With rev-vdW-DF2, we obtain for Hf3NbO8 (space group P-4m2) (-0.75% biaxial strain in the (001) plane) an E_strain of 2.062 meV/atom and a half-trace of the in-plane stress tensor (compression negative) of -4.503 GPa.
Calculations on L12-ordered CoPt3 (-1% uniaxial strain along [001]) with PET-OMat-S (machine-learned potential) yield an E_strain of 0.710 meV/atom and a uniaxial normal stress (compression negative) of -1.551 GPa.
Calculations on hexagonal MnNi5 (space group No. 189) (-2.25% biaxial strain in the (0001) plane) with r2SCAN (remark: doubtful) yield an E_strain of 14.96 meV/atom and a half-trace of the in-plane stress tensor (compression negative) of -10.25 GPa.
Calculations on CoPt3Al12 (space group P4/mmm) (-2.25% biaxial strain in the (001) plane) with MS1 (remark: doubtful) yield an E_strain of 13.72 meV/atom.
Calculations on Hg2Zn2S3Te (space group R3m) (+1% biaxial strain in the (11-20) plane, other dimensions held) with SOGGA yield an E_strain of 1.817 meV/atom and a half-trace of the in-plane stress tensor (compression negative) of 1.337 GPa.
Calculations on rhombohedral Pd6Se (space group No. 166) (-2% uniaxial strain along [1-100]) with PBEsol yield an E_strain of 0.317 meV/atom and a uniaxial normal stress (compression negative) of -0.594 GPa.
With r2SCAN+D3(BJ), we obtain for trigonal ZrSn3Se8 (space group No. 164) (+2.25% shear strain between [11-20] and [0001]) an E_strain of 0.381 meV/atom and a shear stress σs of 0.204 GPa.
With rev-vdW-DF2, we obtain for trigonal NbMoTe4 (space group No. 164) (+2% biaxial strain in the (0001) plane, other dimensions held) (remark: doubtful: two programs disagree under rev-vdW-DF2) an E_strain of 8.425 meV/atom.
With SevenNet-l3i5 (machine-learned potential), we obtain for alpha-NiMoO4 (+1.6% biaxial strain in the (100) plane) an E_strain of 3.194 meV/atom and a half-trace of the in-plane stress tensor (compression negative) of 2.489 GPa.
Calculations on monoclinic YScN2 (space group No. 5) (+1% biaxial strain in the (010) plane) with MACE-MPA-0+D3(BJ) (machine-learned potential) yield an E_strain of 3.578 meV/atom and a half-trace of the in-plane stress tensor (compression negative) of 4.343 GPa.
Calculations on Fe5Pt4Ni (space group Pmmm) (+2.4% biaxial strain in the (001) plane) with EAM (force field) yield an E_strain of 12.10 meV/atom and a half-trace of the in-plane stress tensor (compression negative) of 6.494 GPa.
With MACE-MPA-0 (machine-learned potential), we obtain for orthorhombic Mo2RhNi (space group No. 59) (+2.25% biaxial strain in the (001) plane) an E_strain of 19.90 meV/atom and a half-trace of the in-plane stress tensor (compression negative) of 9.598 GPa.